First-principles data

Q: What does DD-RSH-CAM give for Hg₃UCl₁₂ (space group P-31m)?
A: The bandgap calculated with the DD-RSH-CAM functional is 4.67 eV.

Task: estimate the DD-RSH-CAM result for Pb₂LaO₃I (space group Pmma).
Answer: bandgap calculated with the DD-RSH-CAM functional 3.68 eV